wurtzite GaN co-doped with Ca (8.33% of cation sites) and Si (8.33% of cation sites), (0001)-oriented film at 0% biaxial strain, single Ga40Ca4Si4N48 special quasirandom structure, lowest unconstrained polarization-switching path found for 48 formula units by HSE06 on r2SCAN+rVV10 geometries → calculated E_g (at the transition state) 2.92 eV
Ge, nearest-neighbor N_Ge–Sn_Ge pair, net magnetization 0 μB (q = +1), 1 μB (q = 0) by DD-r2SCAN (remark: depends on the cell's size; such values missed their lab check) → E_rel (q = +1, from the q = 0 geometry) 0.03 eV, Huang–Rhys factor S for relaxation in charge state +1 from the geometry of charge state 0 1.7, effective phonon frequency ħΩ for charge state +1 in the +1/0 configuration coordinate diagram 18 meV, E_rel (q = 0, from the q = +1 geometry) 0.03 eV, Huang–Rhys factor S for relaxation in charge state 0 from the geometry of charge state +1 1.7, effective phonon frequency ħΩ for charge state 0 in the +1/0 configuration coordinate diagram 18 meV
aqueous [Au(C3H4N2)2]⁺, linear, singlet, ligand bound by 2 ring N, protonated at ring N ×2; ligand, in any protonation state: imidazole by ωB97M-V/SMD//B3LYP-D4 with no outer waters → IAO partial charge of Au 0.48 e, mean intrinsic atomic orbital charge per imidazole ligand 0.26 e, q_IAO(most positive H) 0.380 e
GeSe2 glass, reaction Se-Se + H2S → Se-SH + H-Se of one molecule with one Se-Se bond, scissile homonuclear Se–Se bond of 2.34 Å, picked for low TS energy, attacked Se bound to 1 Se and 1 Ge, leaving Se bound to 1 Se and 1 Ge at an angle of 102° to the bond by r2SCAN+rVV10 (remark: this method missed its lab check on reaction energies; a learned potential made the glass) → ΔG_rxn (25 °C, each gas at 1 bar) 1.16 eV, ΔG_rxn (400 °C, each gas at 1 bar) 1.74 eV, ΔG_rxn (900 °C, each gas at 1 bar) 2.46 eV
6-coordinate surface site on α-AlF3(01-12), reaction AlI2* + F* → Al vacancy + AlFI2(g) at a top Al atom (originally bonded to 6 F), simulation cell with a 1.92 nm² cross-section parallel to the surface by ωB97M-V//r2SCAN+rVV10 (remark: not checked against measurements; a state may be metastable) → energy change on desorption of the etch product 4.68 eV
adsorbate-free Cu(111), reaction MoF6 → MoF5* + F* (dissociative adsorption), cell cross-section 0.88 nm² parallel to the surface by RPBE//r2SCAN+rVV10 (remark: r2SCAN+rVV10 missed its lab check on barriers; a higher saddle may lie on the way; its electronic state is in doubt; the path was followed in a higher electronic state) → energy barrier measured from the adsorbed state 1.73 eV, relative energy of the transition state (zero = separated reactants) 1.75 eV, reverse activation barrier E_a(rev) 0.20 eV
GaN (P63mc), ordered alloy formed by replacing 1 out of every 8 Ga atoms with Sc, wurtzite, charge-neutral Ga7ScN8 supercell, space group P3m1, uniaxial tension along [0001], other stress components relaxed by DFT-r2SCAN → lateral strain in the [2-1-10] direction at 12.9% elongation -1.9 %, lateral strain in the [2-1-10] direction at 13.3% elongation -1.9 %, lateral strain in the [2-1-10] direction at 15% elongation -1.8 %
Ga2O3 in the amorphous phase, Ga atom (bonded to 4 O; 2.44 Å from the defect) at interstitial H (charge -1; as a hydroxyl; nearest metals Ga at 2.4 Å, Ga at 2.5 Å, Ga at 2.6 Å, Ga at 2.6 Å and Ga at 2.9 Å) by HSE06 on r2SCAN geometries (remark: such values missed their lab check; a learned potential made the glass; metals trap two of the electrons; includes a lasting rearrangement of the glass) → ⁷¹Ga NMR quadrupolar coupling parameter C_Q -17.3 MHz
hydroxylated monoclinic HfO2(-111), with 2.3 terminal OH, 2.3 bridging OH and 2.3 H2O per nm², reaction O-H* + SiCl4 → O-SiCl3* + HCl (first ligand exchange), calculated in a cell of 1.31 square nanometers by r2SCAN+rVV10 (remark: other bonds change too) → E_HOMO (slab, vs. vacuum, after reaction, any gas product removed) -6.84 eV, vacuum-referenced LUMO level of the slab after the step and desorption of any gaseous product -2.05 eV, outward dipole moment change Δμ per cell after the reaction step, relative to the surface before it, excluding any gas-phase product -0.21 e Å
O vacancy with 2 H atoms added near the interface between amorphous Al2O3 and β-Ga2O3(-201), 3.3 Å on the β-Ga2O3 side of interface 1 by HISS (remark: one site in one model; a metastable level in HSE06; the passivant doesn't stay bonded at the defect; the same calculation in HSE06 missed its lab check) → (+4/+3) defect level above E_V of β-Ga2O3 4.71 eV
α-quartz SiO2(0001) with 9.7 geminal silanols per nm², Al atom (in C6H20AlN3; bonded to 3 N, and to O of the surface) of reacted Al(NMe2)3 (turned into C6H20AlN3 (with H2 from the slab, on O)), coverage 0.70 per nm² by r2SCAN on r2SCAN+rVV10 geometries (remark: other products may be lower) → atoms-in-molecules (AIM) charge on Al in the ground state 2.43 e, Bader atomic charge q(Al) in the core-hole final state, hole charge counted 2.79 e, ΔN_Bader of the adsorbate (core-hole state minus ground state, overestimates charge transfer) 0.17
4H-SiC (P63mc), F on C's site next to interstitial O, 4H polytype, charge 0, Cs symmetry, local vibrational mode: the only one, an asymmetric Si-O-Si stretch by RPBE at r2SCAN's lattice (remark: may lie within the host's longitudinal optical band) → harmonic wavenumber for a supercell of 96 lattice sites with single-k-point sampling 985 cm⁻¹
ligand-transfer intermediate in the gas-phase reaction MoI4 + BCl3 → MoClI3 + BCl2I, triplet state, old and new bonds both present by r2SCAN-D4//ωB97X-D3(BJ) (remark: not checked against measurements) → ΔH_298 with respect to the isolated reactants 28.2 kJ mol⁻¹
decomposition of SiH3Cl* to SiH3* + Cl* on Ni/Si-terminated NiSi(111) preloaded with 6.9 Cl/nm², 1.16 nm² of surface per periodic cell by RPBE//rev-vdW-DF2 (remark: the surface itself rearranges; the layer rearranges into a higher form than its reference, and a lower one may exist; the clean surface was searched harder than the layer; DFT didn't follow the whole path; it binds differently on the clean surface) → ΔΔE_TS (covered − clean, each vs. gas phase) 1.67 eV
cubic diamond (C), Se_C defect, q = +1, spin S = 1/2 by DFT-HSE06 (remark: from a small supercell, whose images affect the defect strongly) → on-site IFC of Se (softest axis) 37.9 eV/Å², on-site force constant of Se along the intermediate principal axis 47.8 eV/Å², maximum principal value of the onsite force-constant tensor Φ_ii of the selenium atom 52.5 eV/Å²
HfZrO4 (Pc), Ta_Hf defect, polar orthorhombic phase, Hf and Zr in alternate (001) planes, charge -2, spin 1/2, about C1 symmetry, nucleus: Zr with 7 O at 2.04 to 2.25 Å, 3.4 Å from the atom with the most spin by PBEsol on HSE06 geometries (remark: this charge is never the stable one) → ∫(ρ↑ − ρ↓) dV over the atom's Voronoi cell 0.022 electrons